1. AlSiP [R3m]: TM computed Eg (direct) 1.995 eV
2. Mg2GeO4 [Fd-3m], -1% biaxial strain in the (001) plane: GLLB-SC computed Eg (direct) 6.280 eV; vs experiment: Mg2GeO4 (spinel, Fd-3m): optical gap = 5.1 eV (film, spectroscopic ellipsometry)
3. ZrSn2Se6 [C2/m]: HSE06 computed Eg (direct) 1.006 eV
4. ScPO4 [Cmmm], on the lattice of ScSbO4: GW (G0W0@r²SCAN) computed Eg (direct) 1.866 eV
5. hexagonal magnesium boron nitride, at 8 GPa: HSE06 computed Eg (direct) 2.691 eV
6. TiSe2Br2 [C2/m], on the lattice of ZrSe2Br2: BEEF-vdW computed Eg (direct) 0.831 eV
7. MgInAlSe4 [I-4], (110) plane strained biaxially by +1.5%, remaining dimensions unchanged: DD-RSH-CAM computed Eg (direct) 3.289 eV
8. MgSnPSb [I212121], on the lattice of MgSnPAs: TPSS computed Eg (direct) 0.643 eV
9. CsTlO2 [R-3m], -0.75% (0001) biaxial strain: M05 computed Eg (direct) 3.592 eV
10. AuPS2 [Pm], +1% (100) biaxial strain: DD-r²SCANH computed Eg (direct) 1.902 eV
11. layered hexagonal MgMoN2, +6.75% [0001]/[11-20] shear strain: PBEsol computed Eg (direct) 1.546 eV
12. Al3NAs2 [I-4m2], (001) plane strained biaxially by +4.5%, remaining dimensions unchanged: GW (G0W0@r²SCAN) computed Eg (direct) 1.343 eV
13. CuGa3P2Te2 [P-4m2]: r²SCANh computed Eg (direct) 1.134 eV
14. BaSr5Si2O10 [Fmm2]: SCAN computed Eg (direct) 4.239 eV
15. kesterite CZTS: HSE06 computed Eg (direct) 1.315 eV
16. Ba4BiAsO8 [Cmmm], in the Ba4BiSbO8 lattice: evGW0@PBEsol computed Eg (direct) 3.083 eV